Computed values

rev-vdW-DF2 gives an ordered monolayer of the sulfonic acid C18H38O3S (R-SO3H → RSO3* + H*, R = octadecyl, H* on a surface anion) on bare Cu2O(111) surface (3.23 molecules per nm², 1 per cell) (remark: a non-stoichiometric surface may be more stable; includes a rearrangement of the surface) a total number of gauche linkages in the tails of 0 per cell, an average number of bonds anchoring the adsorbate to the surface of 1 per molecule and a molecule–substrate bond length d(O–Cu) of 1.86 angstrom.
rev-vdW-DF2 predicts that an ordered monolayer of the phosphonic acid C11H25O4P (R-PO(OH)2 → RPO3H* + ½ H2, R = 11-hydroxyundecyl) on bare W(110) surface (4.04 molecules per nm², 2 per cell) has a total number of gauche linkages in the tails of 0 per cell, an average number of bonds anchoring the adsorbate to the surface of 3 per molecule and an avg. bond length, adsorbate O to substrate W of 2.29 angstrom.